DFT results

Task: estimate the RPBE + Boltzmann transport result for β1-PdZn (remark: the same calculation in r2SCAN missed its lab check).
Answer: phonon-limited electrical resistivity along a at 673 K 12.9 μΩ cm, electrical resistivity due to phonon scattering at 673 K, current along c 6.53 μΩ cm and directionally averaged electron-phonon resistivity at 673 K 9.72 μΩ cm

Task: estimate the RPBE + Boltzmann transport result for tetragonal LuNi₂Si₂ (space group I4/mmm, no. 139) (remark: the same calculation in r2SCAN missed its lab check).
Answer: phonon-limited electrical resistivity along a at 673 K 47.9 μΩ cm, electrical resistivity due to phonon scattering at 673 K, current along c 26.4 μΩ cm and directionally averaged electron-phonon resistivity at 673 K 37.6 μΩ cm

Task: estimate the r2SCAN + SOC + Boltzmann transport result for orthorhombic LaPd (space group Cmcm, no. 63) (remark: the same calculation in r2SCAN missed its lab check).
Answer: phonon-limited electrical resistivity along a at 673 K 56.5 μΩ cm, phonon-limited electrical resistivity along b at 673 K 72.5 μΩ cm, electrical resistivity due to phonon scattering at 673 K, current along c 41.4 μΩ cm and directionally averaged electron-phonon resistivity at 673 K 53.9 μΩ cm

Task: estimate the RPBE + Boltzmann transport result for hexagonal LuPdAl (space group P6̄2m, no. 189) (remark: the same calculation in r2SCAN missed its lab check; the phonons aren't converged; the lattice has imaginary phonons at 295 K in one or more functionals).
Answer: phonon-limited electrical resistivity along a at 673 K 93.4 μΩ cm, electrical resistivity due to phonon scattering at 673 K, current along c 42.7 μΩ cm and directionally averaged electron-phonon resistivity at 673 K 66.9 μΩ cm

Q: What does RPBE + Boltzmann transport give for CrB-type CaSi (space group Cmcm) (remark: the same calculation in r2SCAN missed its lab check)?
A: The phonon-limited electrical resistivity along a at 673 K is 94.3 μΩ cm, the phonon-limited electrical resistivity along b at 673 K is 161 μΩ cm, the electrical resistivity due to phonon scattering at 673 K, current along c is 58.6 μΩ cm and the directionally averaged electron-phonon resistivity at 673 K is 88.5 μΩ cm.

Q: What does PBEsol + Boltzmann transport give for YCo2Si2 (space group I4/mmm) (remark: the same calculation in r2SCAN missed its lab check)?
A: The phonon-limited electrical resistivity along a at 673 K is 44.8 μΩ cm, the electrical resistivity due to phonon scattering at 673 K, current along c is 23.8 μΩ cm and the directionally averaged electron-phonon resistivity at 673 K is 34.7 μΩ cm.

Q: What does RPBE + Boltzmann transport give for hexagonal LuIr₃B₂ (space group P6/mmm, no. 191) (remark: the same calculation in r2SCAN missed its lab check; the phonons aren't converged; the lattice has imaginary phonons at 295 K in one or more functionals; the mean free path is too short for Boltzmann transport to be reliable)?
A: The phonon-limited electrical resistivity along a at 673 K is 273 μΩ cm, the electrical resistivity due to phonon scattering at 673 K, current along c is 61.6 μΩ cm and the directionally averaged electron-phonon resistivity at 673 K is 127 μΩ cm.

Q: What does PBEsol + Boltzmann transport give for anti-rutile Ti₂N (remark: the same calculation in r2SCAN missed its lab check)?
A: The phonon-limited electrical resistivity along a at 673 K is 84.0 μΩ cm, the electrical resistivity due to phonon scattering at 673 K, current along c is 32.3 μΩ cm and the directionally averaged electron-phonon resistivity at 673 K is 54.8 μΩ cm.

Q: What does r2SCAN + Boltzmann transport give for AlB2-type NbB2 (space group P6/mmm) (remark: this method missed its lab check)?
A: The phonon-limited electrical resistivity along a at 673 K is 26.2 μΩ cm, the electrical resistivity due to phonon scattering at 673 K, current along c is 25.6 μΩ cm and the directionally averaged electron-phonon resistivity at 673 K is 26.0 μΩ cm.

Q: What does RPBE + Boltzmann transport give for AlB2-type ScB₂ (space group P6/mmm, no. 191) (remark: the same calculation in r2SCAN missed its lab check)?
A: The phonon-limited electrical resistivity along a at 673 K is 26.1 μΩ cm, the electrical resistivity due to phonon scattering at 673 K, current along c is 30.2 μΩ cm and the directionally averaged electron-phonon resistivity at 673 K is 27.3 μΩ cm.

Q: What does RPBE + Boltzmann transport give for C49 TiSi₂ (space group Cmcm, no. 63) (remark: the same calculation in r2SCAN missed its lab check)?
A: The phonon-limited electrical resistivity along a at 673 K is 37.9 μΩ cm, the phonon-limited electrical resistivity along b at 673 K is 101 μΩ cm, the electrical resistivity due to phonon scattering at 673 K, current along c is 37.6 μΩ cm and the directionally averaged electron-phonon resistivity at 673 K is 47.7 μΩ cm.

Q: What does r2SCAN + Boltzmann transport give for D022 TaNi3 (space group I4/mmm) (remark: this method missed its lab check)?
A: The phonon-limited electrical resistivity along a at 673 K is 20.9 μΩ cm, the electrical resistivity due to phonon scattering at 673 K, current along c is 27.8 μΩ cm and the directionally averaged electron-phonon resistivity at 673 K is 22.8 μΩ cm.